Calculated properties

Hf1 S2 Se2 Sn1 (Cm, monoclinic) by r2SCAN+D3(BJ) → lowest q = 0 optical phonon frequency ν_opt (minus sign if imaginary) 51.14 cm⁻¹
NbOCl2Br (C2/m) by HSE06+D3(BJ) → calculated bandgap energy 3.21 eV
Cr1 Ir1 Ru5 Ti1 (Amm2, orthorhombic), at a pressure of 4 GPa by PBEsol → average DOS within approximately ±0.2 eV of the Fermi level 1.009 states/eV per atom
Ni1 Ta3 (Pm-3n, cubic) by LDA → average DOS within approximately ±0.2 eV of the Fermi level 0.975 states/eV per atom
GaAlN2 (R3m), -1% biaxial strain in the (0001) plane by r2SCAN (remark: without LO-TO splitting) → maximum zone-center phonon frequency (no LO-TO splitting) 736 cm⁻¹
Pt1 Si2 Zr2 (Immm, orthorhombic) by AM05 → average DOS within approximately ±0.4 eV of the Fermi level 0.553 states/eV per atom
Fe1 Sc5 Se6 (P-31m, trigonal), in the unit cell of Sc5FeTe6 by r2SCAN (remark: doubtful: the cells may be in different spin or electronic states, so their differences needn't come from the stated change) → average DOS within approximately ±0.4 eV of the Fermi level 0.744 states/eV per atom
Hg1 Mg2 Se8 Zn5 (P3m1, trigonal) by r2SCAN (remark: without LO-TO splitting) → maximum zone-center phonon frequency (no LO-TO splitting) 337 cm⁻¹
F5 Na1 O1 Rb2 Ti1 (I4mm, tetragonal) by r2SCAN → V/N 15.2 Å3/atom
F1 Li2 O2 Sc1 (P-3m1, trigonal) by LDA → calculated min. direct gap 4.809 eV
KTaF6 (potassium hexafluorotantalate) (P4_2/mcm, tetragonal), in the unit cell of AgTaF6 by PBEsol → calculated min. direct gap 6.527 eV
Ag1 Ga2 Sn1 Sr1 (Imm2, orthorhombic) by LDA → average DOS within approximately ±0.2 eV of the Fermi level 0.310 states/eV per atom
Ca2 O6 Ru1 Sc1 (Fm-3m, cubic) by HSEsol (remark: not the ground state) → lowest q = 0 optical phonon frequency ν_opt (minus sign if imaginary) -224.7 cm⁻¹
O9 Sr3 Ti2 Zr1 (P-3m1, trigonal) by PBEsol → bulk modulus B 176 GPa
P2 Sc1 Y2 Zr1 (Immm, orthorhombic), ε_biax = +0.8% in the (001) plane by PBEsol (remark: without LO-TO splitting) → maximum zone-center phonon frequency (no LO-TO splitting) 272 cm⁻¹
Ga3 Sr1 Zn2 (P6/mmm, hexagonal) by PET-OMat-S (machine-learned potential) → lowest q = 0 optical phonon frequency ν_opt (minus sign if imaginary) 45.09 cm⁻¹
O6 Sc2 Sr1 Zr1 (P-3m1, trigonal) by r2SCAN → calculated bandgap energy 3.71 eV
Hf2WGa3 (R-3m), on the lattice of Hf2WAl3 by PBEsol (remark: without LO-TO splitting) → maximum zone-center phonon frequency (no LO-TO splitting) 311 cm⁻¹
orthorhombic molybdenum monoboride by PBEsol+DMFT → highest long-lived on-site d-electron moment in the paramagnetic (PM) phase 0.074 μ_B, largest instantaneous d-shell magnetic moment 1.718 μ_B, ratio of the quasiparticle effective mass to the band mass 1.086
Br1 Cl5 Ge1 Rb1 Tl1 (Imm2, orthorhombic) by HSE06 → formation energy -1.21 eV atom⁻¹
Cr4 Mg1 (I4/m, tetragonal) by vdW-DF3-opt1 → average DOS within approximately ±0.2 eV of the Fermi level 0.856 states/eV per atom
Au6InSn (Fm-3m) by r2SCAN → formation energy -0.03 eV atom⁻¹
O9 Si4 Sn1 (C2, monoclinic) by PBEsol → V/N 11.1 Å3/atom
NbTiCN (R3m), at 7.5 GPa by HSE06 → lowest q = 0 optical phonon frequency ν_opt (minus sign if imaginary) 193.0 cm⁻¹